DFT results

Task: estimate the r2SCAN+rVV10//rev-vdW-DF2 result for the reaction Al(CH3CH(CH2)CH3)3* → Al(CH3CH(CH2)CH3)2* + CH3CH(CH2)CH3* on Al/Ni-terminated NiAl(110) precovered with 1.8 CH3CH(CH2)CH3 per nm² (slab area 1.64 × 10⁻¹⁴ cm² per cell) (remark: the same calculation in rev-vdW-DF2 missed its lab check on clean surfaces' barriers).
Answer: energy of the transition state relative to the gas-phase reactant -1.35 eV

Q: What does optB88-vdW//rev-vdW-DF2 give for the reaction RuCp2* → Ru(Cp)* + (Cp)* on Ru(0001) precovered with 7.5 CO per nm² (slab area 1.59 × 10⁻¹⁴ cm² per cell) (remark: the same calculation in rev-vdW-DF2 missed its lab check on clean surfaces' barriers; any barrier to entering the layer is left out; DFT didn't follow the whole path)?
A: The energy of the transition state relative to the gas-phase reactant is -0.26 eV.

Task: estimate the RPBE//rev-vdW-DF2 result for the reaction TiCpCl3* → TiCl3* + (Cp)* on Al-terminated γ-TiAl(110) precovered with 19.0 Ti per nm² (slab area 1.37 × 10⁻¹⁴ cm² per cell) (remark: the barrier may be far too high, as the path may not begin at the reactant's lowest pose; the surface itself rearranges; the layer rearranges into a lower form than its reference; the path may rise further; only an estimate, as no saddle converged).
Answer: energy of the transition state relative to the gas-phase reactant -3.55 eV

Q: What does RPBE//rev-vdW-DF2 give for the reaction Ir(C2H4)2(Cp)* → Ir(C2H4)2* + (Cp)* on Ir(111) precovered with 5.6 NH per nm² (slab area 1.61 × 10⁻¹⁴ cm² per cell) (remark: counts from the reactant's rearranged layer; the search may have missed a lower arrangement of the layer; a lower path, on which other bonds change too, may exist; the saddle is mainly another motion than the bond's breaking)?
A: The energy of the transition state relative to the gas-phase reactant is 2.63 eV.

Task: estimate the r2SCAN+rVV10//rev-vdW-DF2 result for the decomposition of (CH3)2NNH2* to CH3N(CH2)NH2* + H* over Rh(111) in the presence of coadsorbed cyclopentadienyl (Cp) at 1.9 nm⁻² (simulation cell of 1.57 nm² in the surface plane) (remark: the same calculation in rev-vdW-DF2 missed its lab check on clean surfaces' barriers; any barrier to entering the layer is left out; the slab's lower magnetic state isn't used).
Answer: energy of the transition state relative to the gas-phase reactant -0.78 eV

Task: estimate the RPBE//rev-vdW-DF2 result for the reaction RuCp2* → Ru(Cp)* + (Cp)* on Al-terminated RuAl(100) precovered with 22.3 Ru per nm² (slab area 1.61 × 10⁻¹⁴ cm² per cell) (remark: the program warned about an electronic state; the search may have missed a lower arrangement of the layer).
Answer: energy of the transition state relative to the gas-phase reactant -3.08 eV

Q: What does rev-vdW-DF2 give for SiHCl$_{3}$(ads) → SiCl$_{3}$(ads) + H(ads) on TaSi$_{2}$(10$\bar{1}$2) (Si termination, Cl precoverage 7.9 nm⁻²) (slab area 1.53 × 10⁻¹⁴ cm² per cell) (remark: this method missed its lab check on clean surfaces' barriers; the surface itself rearranges; counts from the reactant's rearranged layer; the top may be too high, as its layer is in a higher form than the reactant's; may include a further rebuilding of the surface)?
A: The energy of the transition state relative to the gas-phase reactant is 1.21 eV.

Task: estimate the r2SCAN+rVV10//rev-vdW-DF2 result for SiH$_{3}$N(CH$_{3}$)$_{2}$* → SiH$_{2}$N(CH$_{3}$)$_{2}$* + H* on Si-terminated C54-TiSi$_{2}$(111) with 5.9 I/nm² preadsorbed (slab area 1.36 × 10⁻¹⁴ cm² per cell) (remark: the same calculation in rev-vdW-DF2 missed its lab check on clean surfaces' barriers; the layer has a lower arrangement that the search missed; the saddle has no imaginary mode on a rigid slab; the surface itself rearranges; any barrier to entering the layer is left out).
Answer: energy of the transition state relative to the gas-phase reactant 0.31 eV

Q: What does RPBE//rev-vdW-DF2 give for Al(CH$_{3}$)$_{2}$Cl* → Al(CH$_{3}$)Cl* + CH$_{3}$* on hfac-precovered (2.2 nm⁻²) Al-terminated θ-CuAl$_{2}$(001) (1.83 nm² cell, hfac: hexafluoroacetylacetonate) (remark: the layer has a lower arrangement that the search missed; counts from the reactant's rearranged layer; the top may be too high, as its layer is in a higher form than the reactant's; the search may have missed a lower arrangement of the layer)?
A: The energy of the transition state relative to the gas-phase reactant is 1.55 eV.

Q: What does optB88-vdW//rev-vdW-DF2 give for SiH$_{2}$I$_{2}$(ads) → SiH$_{2}$I(ads) + I(ads) on NiSi$_{2}$(111) (Si termination, Cl precoverage 8.7 nm⁻²) (slab area 1.15 × 10⁻¹⁴ cm² per cell) (remark: the same calculation in rev-vdW-DF2 missed its lab check on clean surfaces' barriers; the barrier may be too high, as the path starts above the reactants' lowest state; the surface itself rearranges; the layer rearranges into a higher form than its reference, and a lower one may exist)?
A: The energy of the transition state relative to the gas-phase reactant is 2.01 eV.

Q: What does optB88-vdW//rev-vdW-DF2 give for the dissociation of adsorbed CH$_{3}$CH(CH$_{3}$)OH to adsorbed CH$_{3}$CH(CH$_{3}$)O and H on Mo(110) with 2.3 preadsorbed acetylacetonate ligands per nm² (1.75 nm² cell, acac: acetylacetonate) (remark: the same calculation in rev-vdW-DF2 missed its lab check on clean surfaces' barriers; the layer has a lower arrangement that the search missed; any barrier to entering the layer is left out)?
A: The energy of the transition state relative to the gas-phase reactant is -0.47 eV.

Q: What does RPBE//rev-vdW-DF2 give for the reaction SiH$_{3}$Cl* → SiH$_{2}$Cl* + H* on Si-terminated MnP-type RhSi(011) (axes b < a < c) precovered with 15.2 F per nm² (slab area 1.58 × 10⁻¹⁴ cm² per cell) (remark: the layer has a lower arrangement that the search missed; the surface itself rearranges; counts from the reactant's rearranged layer; the top may be too high, as its layer is in a higher form than the reactant's; may include a further rebuilding of the surface; the layer is metastable; a lower path, on which other bonds change too, may exist; only an estimate, as no saddle converged; a reactant or product has no intact minimum)?
A: The energy of the transition state relative to the gas-phase reactant is 3.30 eV.

Q: What does RPBE//rev-vdW-DF2 give for the surface step SiH$_{3}$N(CH$_{3}$)$_{2}$* → N(CH$_{3}$)$_{2}$* + SiH$_{3}$* on Si-terminated tetragonal WSi$_{2}$(112) with a preadsorbed F coverage of 14.5 nm⁻² (slab area 1.24 × 10⁻¹⁴ cm² per cell) (remark: the layer has a lower arrangement that the search missed; the barrier may be too high, as the path starts above the reactants' lowest state; the surface itself rearranges; the layer rearranges into a higher form than its reference, and a lower one may exist; may include a further rebuilding of the surface)?
A: The energy of the transition state relative to the gas-phase reactant is 3.94 eV and the energy of the transition state less that on the clean surface, both relative to the gas is 3.54 eV.

Task: estimate the optB88-vdW//rev-vdW-DF2 result for SiH$_{2}$I$_{2}$* dissociation to SiH$_{2}$I* + I* on the Co/Si termination of CoSi(100), I-precovered at 5.1 nm⁻² (slab area 1.17 × 10⁻¹⁴ cm² per cell) (remark: the same calculation in rev-vdW-DF2 missed its lab check on clean surfaces' barriers; the layer rearranges into a higher form than its reference, and a lower one may exist; the search may have missed a lower arrangement of the layer; any barrier to entering the layer is left out; only an estimate, as no saddle converged).
Answer: energy of the transition state relative to the gas-phase reactant 0.97 eV

Q: What does RPBE//rev-vdW-DF2 give for decomposition of SiH$_{3}$CH$_{3}$* to CH$_{3}$* + SiH$_{3}$* on t-MoSi$_{2}$(112) with Si termination and a precoverage of 4.0 PF$_{3}$/nm² (slab area 1.24 × 10⁻¹⁴ cm² per cell) (remark: the layer has a lower arrangement that the search missed; counts from the reactant's rearranged layer; the top may be too high, as its layer is in a higher form than the reactant's; the search may have missed a lower arrangement of the layer; only an estimate, as no saddle converged)?
A: The energy of the transition state relative to the gas-phase reactant is 2.00 eV.

Q: What does RPBE//rev-vdW-DF2 give for SiHCl$_{3}$* → SiCl$_{3}$* + H* on Ni/Si-terminated NiSi(111) with 2.6 preadsorbed PF$_{3}$ per nm² (slab area 1.16 × 10⁻¹⁴ cm² per cell)?
A: The energy of the transition state relative to the gas-phase reactant is 1.74 eV and the energy of the transition state less that on the clean surface, both relative to the gas is 1.02 eV.

Q: What does rev-vdW-DF2 give for the reaction Si2Cl6* → 2 SiCl3* on Si-terminated Mo3Si(110) precovered with 3.0 CO per nm² (1.35 nm² cell) (remark: this method missed its lab check on clean surfaces' barriers; any barrier to entering the layer is left out; DFT didn't follow the whole path)?
A: The energy of the transition state relative to the gas-phase reactant is -0.14 eV.

Task: estimate the r2SCAN+rVV10//rev-vdW-DF2 result for the RuF5* → RuF4* + F* step on CsCl-type RuSi(110) with Ru/Si termination and a CH3 precoverage of 7.2 nm⁻² (simulation cell of 0.97 nm² in the surface plane) (remark: the same calculation in rev-vdW-DF2 missed its lab check on clean surfaces' barriers; the saddle has no imaginary mode on a rigid slab; the surface itself rearranges; the layer rearranges into a higher form than its reference, and a lower one may exist; the saddle is mainly another motion than the bond's breaking).
Answer: energy of the transition state relative to the gas-phase reactant -2.93 eV and energy of the transition state less that on the clean surface, both relative to the gas 0.83 eV

Task: estimate the rev-vdW-DF2 result for the reaction AlH3(N(CH3)3)* → AlH2(N(CH3)3)* + H* on Al-terminated Al3Ti(110) precovered with 17.9 Ti per nm² (slab area 1.4 × 10⁻¹⁴ cm² per cell) (remark: this method missed its lab check on clean surfaces' barriers; the surface itself rearranges; the program warned about an electronic state).
Answer: energy of the transition state relative to the gas-phase reactant -4.26 eV and energy of the transition state less that on the clean surface, both relative to the gas -2.86 eV

Q: What does rev-vdW-DF2 give for the reaction Si3H8* → SiH3SiH2* + SiH3* on Si-terminated IrSi(011) (axes b < a < c) precovered with 5.1 F per nm² (1.57 nm² cell) (remark: this method missed its lab check on clean surfaces' barriers; the surface itself rearranges; any barrier to entering the layer is left out; only an estimate, as no saddle converged; further bonds break past the saddle)?
A: The energy of the transition state relative to the gas-phase reactant is -0.67 eV.

Q: What does r2SCAN+rVV10//rev-vdW-DF2 give for the reaction SiHCl3* → SiHCl2* + Cl* on Si-terminated NbSi2(10-12) precovered with 11.7 F per nm² (1.53 nm² cell) (remark: the same calculation in rev-vdW-DF2 missed its lab check on clean surfaces' barriers; the layer has a lower arrangement that the search missed; the barrier may be too high, as the path starts above the reactants' lowest state; the surface itself rearranges; counts from the reactant's rearranged layer; the top may be too high, as its layer is in a higher form than the reactant's; may include a further rebuilding of the surface)?
A: The energy of the transition state relative to the gas-phase reactant is 1.30 eV.

Q: What does rev-vdW-DF2 give for the reaction SiHCl3* → SiHCl2* + Cl* on Si/Ti-terminated Ti5Si3(0001) (remark: this method missed its lab check; the saddle has no imaginary mode on a rigid slab; the program warned about an electronic state; the barrier may be too low, as DFT didn't follow the whole path; it probably has a faster way to split)?
A: The energy of the transition state relative to the gas-phase reactant is -2.57 eV.